Calculated properties

Calculations on ordered In$_{0.25}$Ga$_{0.25}$Al$_{0.5}$As$_{0.75}$Sb$_{0.25}$ (space group P2$_{1}$) (at a pressure of 3 GPa) with PET-MAD-S 1.6 (machine-learned potential) yield a volume of 24.5 Å³ per atom.
With PBEsol, we obtain for CsCl-type ZrPd a volume of 18.1 Å³ per atom.